Simulation summary

| compound | space group | case | method | remark | result |
|---|---|---|---|---|---|
| (11-20) BaCu₂In surface | R-3m, #166 | 6.7 Å slab | r2SCAN+SOC | - | density of states within about 0.2 eV of the Fermi energy 0.775 states/eV per atom |
| V2Al3 | - | (100) film, about 9 Å thick ({310} on the underlying cubic axes) | GGA-PBEsol | - | density of states within about 0.2 eV of the Fermi energy 0.785 states/eV per atom |
| (10-10) Y₂RhGa₃ surface | P6₃/mmc, #194 | 14.2 Å slab | r2SCAN+rVV10 | - | density of states within about 0.2 eV of the Fermi energy 0.429 states/eV per atom |
| Sc4Zr | I4/m | (110) surface, 15.2 Å film | r2SCAN+SOC | - | density of states within about 0.2 eV of the Fermi energy 1.401 states/eV per atom |
| BaRh₂GeP | - | (100) film, ≈8 Å thick, Rh → Ru substitution at the outermost Rh sites | r²SCAN | - | density of states within about 0.2 eV of the Fermi energy 0.490 states/eV per atom |
| (110) TiTaFeCo surface | F-43m, #216 | 6.3 Å slab | r²SCAN | doubtful | density of states within about 0.2 eV of the Fermi energy 0.731 states/eV per atom; spin polarisation of the electronic states near the Fermi level -12.56 %; largest local spin magnetic moment μ_spin 1.692 Bohr magnetons |
| Sc₃NiZn₂ | P4/mmm, #123 | - | GGA-PBEsol | - | density of states within about 0.2 eV of the Fermi energy 0.776 states/eV per atom |
| CsEuS₂ | R-3m, #166 | - | r²SCAN | - | density of states within about 0.2 eV of the Fermi energy 0.563 states/eV per atom; average band velocity magnitude at EF 1.396 10⁵ m/s; spin polarisation of the electronic states near the Fermi level 99.98 %; largest local spin magnetic moment μ_spin 6.120 Bohr magnetons |
| (110) AuInSn surface | F-43m, #216 | 7.0 Å slab | HSEsol+SOC | - | density of states within about 0.2 eV of the Fermi energy 0.511 states/eV per atom |
| (110) MgLaSi₂ surface | I4₁/amd, #141 | 7.6 Å slab | r2SCAN+SOC | doubtful | density of states within about 0.2 eV of the Fermi energy 0.336 states/eV per atom |
| (100) VNi₃ surface | Pmmn, #59 | 8.1 Å slab | r²SCAN | - | density of states within about 0.2 eV of the Fermi energy 0.842 states/eV per atom |
| (110) BaAg₃Sb₂ surface | C2/m, #12 | 8.8 Å slab | r2SCAN+SOC | - | density of states within about 0.2 eV of the Fermi energy 0.202 states/eV per atom |
| Ru₃Ir | P6₃/mmc, #194 | - | GGA-PBEsol | - | density of states within about 0.2 eV of the Fermi energy 0.850 states/eV per atom |
| (110) Sc₅Co₄Pd surface | P4/mmm, #123 | 6.5 Å slab | vdW-DF2 | - | density of states within about 0.2 eV of the Fermi energy 0.949 states/eV per atom |
| Zr3Ti2N5 | Immm | (010) surface, 6.7 Å film | r2SCAN+D3(BJ)+SOC | doubtful | density of states within about 0.2 eV of the Fermi energy 0.434 states/eV per atom |
| RuPt₂ | I4/mmm, #139 | - | r²SCAN | - | density of states within about 0.2 eV of the Fermi energy 1.377 states/eV per atom; average band velocity magnitude at EF 4.042 10⁵ m/s |
| (100) Ti₂Ga₅ surface | P4/mbm, #127 | 9.0 Å slab | PBEsol+D3(BJ)+SOC | - | density of states within about 0.2 eV of the Fermi energy 0.846 states/eV per atom |
| SrAgZnSi2 | I-4m2 | - | r2SCAN+D3(BJ) | - | density of states within about 0.2 eV of the Fermi energy 0.215 states/eV per atom |
| (100) Y₂Al₃Si₂ surface | C2/m, #12 | 14.9 Å slab | r²SCAN | - | density of states within about 0.2 eV of the Fermi energy 0.417 states/eV per atom |
| Hf₂CoNi₆ | - | (001) film, ~12 Å thick, indexed on the ordered crystal's axes, outermost Ni replaced by Pd | HSE06 | - | density of states within about 0.2 eV of the Fermi energy 0.358 states/eV per atom; spin polarisation of the electronic states near the Fermi level -15.15 %; largest local spin magnetic moment μ_spin 1.890 Bohr magnetons |
| (010) Nb₂Ni₂GeSi surface | Pmc2₁, #26 | 7.1 Å slab | r²SCAN | - | density of states within about 0.2 eV of the Fermi energy 0.906 states/eV per atom |
| (11-20) TiTa₂Ru₄Al surface | R-3m, #166 | 8.7 Å slab | WC | - | density of states within about 0.2 eV of the Fermi energy 0.588 states/eV per atom |
| (100) TiNb₇ surface | I4/mmm, #139 | 6.9 Å slab | r²SCAN | - | density of states within about 0.2 eV of the Fermi energy 1.349 states/eV per atom |
| (10-10) Pt₃Cu surface | R-3m, #166 | 4.7 Å slab | r²SCAN | - | density of states within about 0.2 eV of the Fermi energy 1.314 states/eV per atom |